DFT results

PBEsol predicts that GaN (wurtzite), Gd content 33.3% of cation sites ((0001)-oriented film at 0% epitaxial strain, biaxial, one Ga32Gd16N48 special quasirandom structure, uniform switching through the hexagonal layered (h-BN-type) phase) (remark: the same calculation in r2SCAN+rVV10 missed its lab check; real films switch at far lower fields) has an intrinsic coercive field for forward switching, from the steepest slope of the energy path of 28.4 MV/cm and an intrinsic Ec from the steepest slope of the path (backward) of 28.9 MV/cm.
r²SCAN predicts that Ga,P-codoped polar orthorhombic Hf0.5Zr0.5O2 (Pca2₁) with 3.12% Ga and 3.12% P on the cation sites (no applied stress, one quasirandom Hf15Zr15GaPO64 supercell, single-domain homogeneous reversal, Pbcm-mediated, O crossing from one side of the cation planes to the other) (remark: the same calculation in r2SCAN+rVV10 missed its lab check; real films switch at far lower fields) has an intrinsic coercive field for forward switching, from the steepest slope of the energy path of 34.0 MV/cm and an intrinsic Ec from the steepest slope of the path (backward) of 34.0 MV/cm.
LDA gives polar orthorhombic (Pca2_1) HfO2, Al on 3.12% of cation sites, Y on 3.12% of cation sites, compensating O vacancies on 1.56% of O sites (0 GPa, one Hf30AlYO63 quasirandom supercell, spatially uniform +P to −P switching, tetragonal pathway) (remark: the same calculation in r2SCAN+rVV10 missed its lab check; the tetragonal structure is distorted; real films switch at far lower fields) an intrinsic coercive field for forward switching, from the steepest slope of the energy path of 19.0 MV/cm and an intrinsic Ec from the steepest slope of the path (backward) of 16.2 MV/cm.
r2SCAN+rVV10 gives polar o-Hf0.5Zr0.5O2 with 3.12% of the cations replaced by Sr and 1.56% of the O sites left vacant as compensation (ε = -2% (biaxial), (001) film, Zr16Hf15SrO63 SQS supercell, uniform P reversal, oxygen moving across the cation planes via a Pbcm structure) (remark: this method missed its lab check; real films switch at far lower fields) an intrinsic coercive field for forward switching, from the steepest slope of the energy path of 18.2 MV/cm and an intrinsic Ec from the steepest slope of the path (backward) of 19.7 MV/cm.